Computed values

With HSE06, we obtain for Sn3Ag3Y3SrBa2 (No. 44) a formation energy of -0.47 eV atom⁻¹.